Compound & Space group & System & Method & Remark & Result \\
\hline
MnPtSb & P-43m & - & PET-OMat-S (machine-learned potential) & - & bulk modulus 100 GPa \\
Al3As2Sb & I-4m2 & +0.75% uniaxial strain along [001] & PBE+D3(BJ) & doubtful & electron effective mass 0.13 m_e \\
Na$_3$SSe$_5$Y$_3$ & Cm & at 4 GPa & optB88-vdW & - & computed band gap 1.8 eV \\
Fe$_2$Ni$_4$PdPt & Amm2 & - & EAM (force field) & - & volume 12 Å³/atom \\
ordered Ta$_{0.75}$Nb$_{0.25}$C & Pm$\bar{3}$m & +0.8% biaxial strain in the (001) plane & DFT (PBEsol) & doubtful: it includes the strain energy of another functional's geometry & energy relative to the unstrained cell 8.700 meV/atom \\
GaSb$_3$Se$_4$Te$_2$ & - & 2D sheet, +0.5% biaxial strain in its plane & DFT (PBE) & - & energy relative to the unstrained cell 0.209 meV/atom; mean in-plane stress, positive in tension 0.229 N/m \\
ErCoAgB₂ & I4̄m2 & - & MACE-MPA-0 (machine-learned potential) & - & bulk modulus 138 GPa \\
Hg$_3$SeTe$_2$ & P3m1 & - & PET-OMAD-S (machine-learned potential) & - & lowest optical phonon at the zone centre (negative if imaginary) 14.69 cm⁻¹ \\